First-principles data

Formula & Space group & Case & Theory & Result \\
\hline
Pt3In & I4/mmm & - & HSE & density of states N(E) averaged over approximately EF ± 0.2 eV 0.557 states/eV per atom; mean Fermi speed 5.184 10⁵ m/s \\
IrCoCu2Al6 & P3m1 & under +2.25% shear between [0001] and [1-100] & DFT-LDA & density of states N(E) averaged over approximately EF ± 0.2 eV 0.257 states/eV per atom \\
Ru2Hf2C3 & C2/m & under uniaxial strain of +2.25% in the [001] direction & GGA-PBEsol & density of states N(E) averaged over approximately EF ± 0.2 eV 0.528 states/eV per atom; strain-induced change in total energy 5.307 meV atom⁻¹; tension-positive uniaxial stress 6.283 GPa \\
Au3Sb & Pm-3m & - & MS-PBEl & density of states N(E) averaged over approximately EF ± 0.2 eV 0.305 states/eV per atom; mean Fermi speed 10.15 10⁵ m/s \\
MgScIr4 & F-43m & under uniaxial strain of +1% in the [111] direction & LDA (VWN) & density of states N(E) averaged over approximately EF ± 0.2 eV 0.906 states/eV per atom \\
Ir7Ni & Fm-3m & under uniaxial strain of +3% in the [110] direction & OFR2 & density of states N(E) averaged over approximately EF ± 0.2 eV 1.029 states/eV per atom; spin polarization around the Fermi energy -1.60 %; largest atomic spin magnetic moment 0.968 Bohr magnetons \\
Ag7Sn & Fmmm & - & GGA-PBEsol & density of states N(E) averaged over approximately EF ± 0.2 eV 0.250 states/eV per atom \\
Zn2In2GaGe & P1 & +1.6% biaxial strain in the (001) plane, other dimensions held & GGA-PBEsol & density of states N(E) averaged over approximately EF ± 0.2 eV 0.339 states/eV per atom; strain-induced change in total energy 4.243 meV atom⁻¹; mean in-plane normal stress in the tension-positive convention 2.075 GPa \\
HfTiAsSb & P6_3mc & - & HSEsol & density of states N(E) averaged over approximately EF ± 0.2 eV 0.373 states/eV per atom \\
YZrCo2 & P4/mmm & - & DFT-LDA & density of states N(E) averaged over approximately EF ± 0.2 eV 0.920 states/eV per atom; mean Fermi speed 2.801 10⁵ m/s; largest atomic spin magnetic moment 0.000 Bohr magnetons \\
Ba2NiCuAs2 & P-6m2 & fixed Sr2NiCuAs2 cell & PBEsol+SOC & density of states N(E) averaged over approximately EF ± 0.2 eV 0.602 states/eV per atom \\
Sr2LaWO6 & C2/m & +1% isotropic strain within the (001) plane & GGA-PBEsol & density of states N(E) averaged over approximately EF ± 0.2 eV 0.427 states/eV per atom; strain-induced change in total energy 1.244 meV atom⁻¹; mean in-plane normal stress in the tension-positive convention 1.457 GPa \\
Ti3TaCoAl5 & P4mm & - & N12 & density of states N(E) averaged over approximately EF ± 0.2 eV 0.734 states/eV per atom \\
AgCuSe6 & C2/m & - & BEEF-vdW & density of states N(E) averaged over approximately EF ± 0.2 eV 0.353 states/eV per atom \\
VNbWRu3 & P4mm & - & HSE & density of states N(E) averaged over approximately EF ± 0.2 eV 0.555 states/eV per atom \\
Zr3AlTe & Cmcm & - & HSE & density of states N(E) averaged over approximately EF ± 0.2 eV 0.561 states/eV per atom \\